Calculated properties

Task: estimate the SevenNet-l3i5 (machine-learned potential) result for monoclinic Sc2Fe2CoAl (#12) (+2% biaxial strain parallel to (100)).
Answer: atomic volume 14.9 Å3/atom

Q: What does HSE06 give for rhombohedral LiNaPb2Cl6 (#146) (R3 site ordering, fraction of unlike pairs = 100%)?
A: The atomic volume is 27.3 Å3/atom.

Task: estimate the r2SCAN result for SrY4Ag5 (P4/mmm).
Answer: computed band-gap energy 0.00 eV

Task: estimate the PET-OMat-S (machine-learned potential) result for orthorhombic MnFePtNi (#47) (3 GPa).
Answer: atomic volume 11.8 Å3/atom

Task: estimate the HSE06 result for cubic LiTiPtGa (#216).
Answer: me* 3.82 m_0

Q: What does MS-PBEl give for tetragonal Lu2IrCo (#123)?
A: The density of states within about 0.2 eV of the Fermi energy is 0.398 states/eV per atom, the average electron speed at the Fermi level is 5.979 10⁵ m/s, the spin polarization near EF is -2.90 % and the maximum site-projected spin moment is 1.270 Bohr magnetons.

Q: What does PET-OMat-S (machine-learned potential) give for hexagonal YRu2Li3 (#191)?
A: The lowest Γ-point phonon frequency excluding acoustic modes (imaginary reported as negative) is 55.65 cm^-1.

Q: What does r2SCAN give for Cu2CdTiTe4 (I-42m)?
A: The hole eff. mass (directional harmonic avg.) is 0.476 m_0.

Task: estimate the r2SCAN result for tetragonal Sr2Zn4Ga3Sn (#115) (4 GPa).
Answer: a 4.283 Å, lattice parameter c 10.82 Å, crystal density 6.393 g/cm3, average nearest-neighbor distance ⟨dNN⟩ 2.675 Å, distance from zinc to the closest atom in its first coordination shell 2.451 Å and maximum distance from Zn to its first-shell neighbors 2.675 Å

Q: What does PBEsol give for Li4NpO5 (I4/m)?
A: The atomic volume is 9.7 Å3/atom.

Task: estimate the r2SCAN result for hexagonal VCu3 (#194).
Answer: a 5.248 Å, lattice parameter c 4.168 Å, crystal density 8.069 g/cm3 and average nearest-neighbor distance ⟨dNN⟩ 2.568 Å

Task: estimate the rev-vdW-DF2 result for monoclinic AlF2Br (#12).
Answer: atomic volume 21.0 Å3/atom

Task: estimate the r²SCAN+rVV10 result for Ti2V6C4AsP3 (Cm).
Answer: computed band-gap energy 0.00 eV

Q: What does HSE06 give for rhombohedral Ta5W3 (#155) (under uniaxial strain of +2% in the [0001] direction)?
A: The density of states within about 0.2 eV of the Fermi energy is 0.695 states/eV per atom.

Q: What does LDA give for tetragonal Y2CoGa8 (#123)?
A: The density of states within about 0.4 eV of the Fermi energy is 0.349 states/eV per atom.

Q: What does r²SCAN+D3(BJ)-ATM give for rhombohedral MgLa4Ag2Zn (#166) (under uniaxial strain of +1% in the [0001] direction)?
A: The atomic volume is 28.0 Å3/atom.

Q: What does SOGGA give for tetragonal FePd2Ni5 (#139)?
A: The total magnetic moment per atom is 0.80 μ_B/atom.

Q: What does TASK give for rhombohedral CsHgN3O6 (#146) (remark: doubtful)?
A: The hole eff. mass (directional harmonic avg.) is 1.349 m_0.

Task: estimate the r2SCAN result for trigonal Nb2Ti3V4 (#164) (-1% biaxial strain parallel to (0001)).
Answer: atomic volume 15.5 Å3/atom

Task: estimate the r2SCAN result for W2CrMn3 (R-3m) (remark: doubtful).
Answer: atomic volume 13.0 Å3/atom

Q: What does r2SCAN give for Cs4RbAuO2Se (P4/mmm)?
A: The enthalpy of formation is -1.19 eV atom⁻¹.

Q: What does LDA (VWN) give for tetragonal CrPt9Ag2 (#123) (spin-restricted)?
A: The computed band-gap energy is 0.00 eV.

Task: estimate the WC result for monoclinic Ge2TeS3 (#5).
Answer: me* 0.82 m_0

Q: What does r2SCAN give for trigonal SnCu2Zn3O6 (#157)?
A: The crystal density is 5.959 g/cm3, the average nearest-neighbor distance ⟨dNN⟩ is 1.956 Å, the a is 5.616 Å, the lattice parameter c is 5.489 Å and the average Sn-site bond length (4 nearest neighbors) is 1.989 Å.